First-principles data

compound; space group; case; method; remark; result
Ti2PdSi2; P4/mbm, #127; (100) surface plane, 6.2-Å-thick slab; PBEsol; -; density of states within about 0.2 eV of the Fermi level 0.801 states/eV per atom
NaLi2LaP2; P-3m1, #164; Hg_Li, sublattice concentration 1/18; SCAN+rVV10; -; "calculated widest gap near the Fermi level 0.991 eV; calculated gap between filled and empty levels 0.000 eV"
GdNbO4; C2/c; P substituting for O (3-fold site), 1 in 16; r2SCAN50; doubtful: the run may have ended in a false, metastable or unconverged electronic or spin state; net spin moment of the cell 29 μB
MgY6Ru5; C2/m, #12; Pd_Ru (site 3 of 3), sublattice concentration 1/10; HSE06; doubtful: it includes the strain energy of another functional's geometry; substitution energy -1.3 eV
Ca3PdCu; P2_1/m, #11; (010) surface plane, 4.2-Å-thick slab; PBEsol; -; work function 2.7 eV
K3NaMo2O8; P-3m1; S substituting for O (3-fold site), 1 in 24; HSE06; -; "lattice constant a 6.227 Å; lattice constant c 7.709 Å; mean distance from the doped site to its nearest neighbour 2.225 Å; change in volume per atom 4.083 %"
BaMg8Al4; I4/mmm, #139; Vac_Mg^0 (10-fold site), 52 atoms/cell; PBEsol; -; density of states within about 0.4 eV of the Fermi level 0.417 states/eV per atom
LiSrP; P6_3/mmc, #194; (11-20) surface plane, 4.3-Å-thick slab; TASK; -; electron affinity 0.5 eV